First-principles data

According to r²SCAN, Ag<sub>2</sub>CoSiO<sub>4</sub> (I-42m, #121) has an energy of formation of -1.44 eV per atom. According to HSE, InAl<sub>3</sub>P<sub>2</sub>SbAs (Cm, #8) has a theoretical band gap of 1.19 eV. According to PET-MAD-S 1.6 (machine-learned potential), K<sub>6</sub>Cu<sub>2</sub>IBr<sub>3</sub> (C2, #5) has an energy of formation of -1.13 eV per atom. At the r²SCAN level, Ag2CuSbS4 (I-42m) shows a volume of 22.4 Å³ per atom. According to LDA, K<sub>3</sub>Al<sub>2</sub>GaSb<sub>3</sub>H<sub>3</sub> (Cm, #8) (remark: doubtful: it includes the strain energy of another functional's geometry) has an energy of mixing from KAlSbH and KGaSbH in the R3m structure of 1.486 meV/atom. According to GGA-PBEsol, Be2Mg2OTe3 (P-4m2) has a volume of 21.7 Å³ per atom. According to SCAN+rVV10, PtRh<sub>3</sub> (P4/mmm, #123) has a volume of 13.8 Å³ per atom. According to HSE, RbKZnSn (P2<sub>1</sub>/m, #11) (biaxially strained by +3.6% in the (001) plane, cell otherwise fixed) (remark: without LO-TO splitting) has a top optical phonon of 221 cm⁻¹. At the PET-OMat-S (machine-learned potential) level, Zr<sub>2</sub>NiP (Amm2, #38) shows a lowest optical phonon at the zone centre (negative if imaginary) of 138.8 cm⁻¹. At the HSEsol level, YAgGa (P6<sub>3</sub>/mmc, #194) shows a density of states within about 0.2 eV of the Fermi level of 0.478 states/eV per atom. According to N12, Ba<sub>2</sub>Tl<sub>2</sub>O<sub>5</sub> (Ima2, #46) (ε<sub>biax</sub> = +2.4% in the (001) plane) has an energy relative to the unstrained cell of 7.764 meV/atom and a mean in-plane stress, positive in tension of 3.020 GPa. At the HSE level, La<sub>2</sub>PtSi<sub>2</sub>Ge (Pmm2, #25) shows a theoretical band gap of 0.00 eV. According to GGA-PBEsol, CsYIn<sub>2</sub>I<sub>2</sub>Br<sub>4</sub> (P1, #1) has a volume of 38.2 Å³ per atom. According to r²SCAN, MoCu<sub>2</sub>Al (P6<sub>3</sub>/mmc, #194) has a net moment of 0.31 μB per atom. At the r²SCAN+D4 level, LiCu<sub>2</sub>SbS<sub>4</sub> (I-42m, #121) shows a mean electron mass of 0.16 electron masses. According to HSE06+BSE, GeSiO<sub>4</sub> (Cmmm, #65) has a refractive index at 589 nm with excitons of 1.881. According to LDA, PdCd<sub>2</sub> (P-3m1, #164) has a volume of 17.5 Å³ per atom. According to HSE06+D3(BJ), WTiMo2S8 (P-6m2, no. 187) has an energy of formation of -1.14 eV per atom. According to GGA-PBEsol, VCr<sub>3</sub>B<sub>2</sub> (Fmm2, #42) (uniaxial ε_[001] = +1.6%, ε<sub>⊥</sub> = 0) (remark: without LO-TO splitting) has a top optical phonon of 677 cm⁻¹. According to WC, GaNbO<sub>4</sub> (I-4, #82) (uniaxial [110] strain of -1%) has an energy relative to the unstrained cell of 0.101 meV/atom and a uniaxial stress, positive in tension of -0.108 GPa. According to LDA, Ag3ScIn2Te6 (C2) has a theoretical smallest direct gap of 0.484 eV. At the MACE-MPA-0 (machine-learned potential) level, SrSnO3 (R-3) shows an energy of formation of -2.36 eV per atom. According to HSE, BaSb<sub>2</sub>As<sub>2</sub>O<sub>11</sub> (R-3m, #166) (remark: doubtful: two programs disagree under PBEsol) has a theoretical band gap of 3.04 eV. According to MACE-MPA-0 (machine-learned potential), α-cristobalite SiO2 (P41212) (+0.5% biaxial strain in the (001) plane) has an energy relative to the unstrained cell of 0.145 meV/atom and a mean in-plane stress, positive in tension of 0.309 GPa.